Computed values

1. Bi2ZnO6 (P42/mnm, No. 136), (001)-oriented surface, 14.9 Å film: WC (remark: doubtful: it includes the strain energy of another functional's geometry) E_surf 1.8 J m⁻²
2. FeB-type hafnium monosilicide, (001)-oriented surface, 10.3 Å film: DFT (PBEsol) (remark: doubtful: it includes the strain energy of another functional's geometry) E_surf 2.6 J m⁻²
3. HfY2GeO7 (Cm, No. 8), (010)-oriented surface, 4.6 Å film: MACE-MPA-0 (machine-learned potential) E_surf 1.3 J m⁻²
4. C40 niobium disilicide (P6422, No. 181), (0001)-oriented surface, 4.4 Å film: DFT (r2SCAN) (remark: doubtful: it includes the strain energy of another functional's geometry) E_surf 2.2 J m⁻²
5. vacancy-ordered double perovskite cesium hexachlorostannate(IV), (111)-oriented surface, 17.9 Å film: r²SCAN+rVV10 (remark: doubtful: it includes the strain energy of another functional's geometry) E_surf 0.2 J m⁻²
6. PbCaF4 (P21/m, No. 11), (010)-oriented surface, 3.8 Å film: DFT (PBEsol) E_surf 0.3 J m⁻²
7. NbZr3C4 (R-3m, No. 166), (11-20)-oriented surface, 4.9 Å film: DFT (r2SCAN) (remark: doubtful: it includes the strain energy of another functional's geometry) E_surf 3.5 J m⁻²
8. In3PAsSb (Imm2), (100) surface, 8.9 Å film: DFT (PBEsol) (remark: doubtful: it includes the strain energy of another functional's geometry) E_surf 0.5 J m⁻²
9. MgZnO2 (Ama2), (100) surface, 11.5 Å film: DFT (PBE) E_surf 1.3 J m⁻²
10. Cu5Ni2 (C2/m, No. 12), (100)-oriented surface, 4.1 Å film: EAM (force field) E_surf 2.5 J m⁻²
11. TiVO4 (Cmmm), (010) surface, 9.8 Å film: DFT (PBEsol) E_surf 0.5 J m⁻²
12. AgCa (Cmcm, No. 63), (100)-oriented surface, 4.1 Å film: DFT (PBE) E_surf 0.6 J m⁻²